compound & space group & method & heat of formation [eV per atom] \\
\hline
TiPdIn & P6_3/mmc & optB88-vdW & -0.4 \\